First-principles data

| Formula | Symmetry | System | Method | Cell volume per atom [Å3/atom] |
|---|---|---|---|---|
| LaLuAg2Cu2Zn6 | Imm2, orthorhombic | -1.6% biaxial strain parallel to (010) | HSE06 hybrid DFT | 17.5 |
| SnB2TiS6 | R-3 | - | r2SCAN meta-GGA | 20.1 |
| Cs3YNb2O8 | P-3m1, trigonal | - | DFT (PBEsol) | 20.0 |
| TiHfNiAu | P4mm, tetragonal | - | SevenNet-l3i5 (machine-learned potential) | 17.0 |
| AgCuCdSiS4 | I-4, tetragonal | - | DFT (PBEsol) | 20.0 |
| ordered Mg0.4Hg0.2Zn0.4S | R3m, rhombohedral | - | DFT (PBEsol) | 21.7 |
| HgZn5Se2Te4 | P3m1, trigonal | - | DFT (PBEsol) | 27.1 |
| Ba2SrNiO4 | C2/c, monoclinic | - | SOGGA | 16.8 |
| Cd7S4Te3 | R3m, rhombohedral | - | Stillinger-Weber (force field) | 28.5 |
| ordered Ta2W0.5Mo0.5Pt | Amm2, orthorhombic | - | DFT (PBEsol) | 16.5 |
| Ca2CdH6 | Fm-3m | - | TM | 10.9 |
| AuAsTe4 | C2/m | -1.5% uniaxial strain along [100] | HSE06 hybrid DFT | 26.3 |
| KBaSb | P4/nmm, tetragonal | - | PET-OMat-S (machine-learned potential) | 50.2 |
| La2TeS | R-3m | - | r2SCAN meta-GGA | 29.7 |
| MgGa2Se2Te2 | C2, monoclinic | +1% biaxial strain parallel to (100) | r2SCAN meta-GGA | 29.4 |
| Hf2Ge | I4/mcm | +3% uniaxial strain along [100] | PET-OMat-S (machine-learned potential) | 19.7 |
| ordered AlAs0.4Sb0.6 | I-4m2, tetragonal | - | r2SCAN meta-GGA | 26.7 |
| ordered PtSe0.75S1.25 | Pm, monoclinic | - | rVV10 | 20.9 |
| AuGaSe2 | I-42m, tetragonal | - | r2SCAN+D3(BJ) | 25.9 |
| YRuGeSi2 | Fmm2, orthorhombic | - | r2SCAN+SOC | 17.6 |
| InAl3P2As2 | R3m | +2% biaxial strain in the (0001) plane | PBEsol+D3(BJ) | 22.9 |
| TiPtAu | P4/nmm | - | SG4 | 15.8 |
| La2Ni3Sn | P-6m2 | - | r2SCAN meta-GGA | 21.8 |
| SrNi2Si2N | I4/mmm, tetragonal | +1% [100] uniaxial strain | DFT-LDA | 14.0 |